- LiCuInAlTeS3 (space group P1): DFT-PBEsol V/N 22.0 Å^3/atom
- Pd$_{2}$CdZn$_{6}$ (space group P-62m, no. 189): DFT-PBEsol V/N 14.8 Å^3/atom
- W$_{3}$Al$_{2}$ (space group P4/mbm, no. 127): DFT-PBEsol V/N 15.0 Å^3/atom
- TaAsP (space group P4/nmm): DFT-r2SCAN V/N 16.2 Å^3/atom
- Sc$_{2}$Au$_{2}$CuAg (space group I4/mmm, no. 139): DFT-HSE06 V/N 17.7 Å^3/atom
- GaBP$_{2}$ (space group P-4m2, no. 115), at a pressure of 2 GPa: LC-ωPBE V/N 14.9 Å^3/atom
- Cu2SbTe (space group Amm2): DFT-r2SCAN V/N 21.2 Å^3/atom
- Ta$_{5}$Rh (space group P4/mmm, no. 123), (001)-plane biaxial strain: +2%: DFT-PBEsol V/N 17.2 Å^3/atom
- MgBiSbF$_{12}$ (space group P1, no. 1): HSE06+D3(BJ) V/N 13.7 Å^3/atom
- W5Ag (space group Cmmm), +2% biaxial strain in the (001) plane: DFT-PBEsol V/N 16.3 Å^3/atom
- Mg$_{5}$ZnO$_{6}$ (space group P-3m1, no. 164), (0001)-plane biaxial strain: +1.5%: DFT-PBEsol V/N 9.6 Å^3/atom
- ordered InP$_{0.25}$Sb$_{0.75}$ (space group R3m, no. 160), (0001)-plane biaxial strain: -1.5%: r2SCAN+SOC V/N 32.1 Å^3/atom